First-principles data

HISS gives Co substituting for Al in delafossite CuAlO2 in R-3m (1 in 16) a calculated widest gap near the Fermi level of 3.701 eV and a calculated gap between filled and empty levels of 3.701 eV.
PBEsol gives the (10-10) surface plane of Ta4W2Mo3 in P-3m1 (7.8 Å film) a density of states within about 0.2 eV of the Fermi level of 0.913 states/eV per atom.